Computed values

LAK run on Sr4SeS3 [Pm-3m] finished: directional harmonic mean hole mass ⟨1/mh*⟩⁻¹ = 0.574 m_e, mixing enthalpy with respect to Fm-3m SrSe and Fm-3m SrS = 12.38 meV per atom
DFT-r2SCAN run on Si3Ge2Sn [P3m1] finished: directional harmonic mean hole mass ⟨1/mh*⟩⁻¹ = 0.145 m_e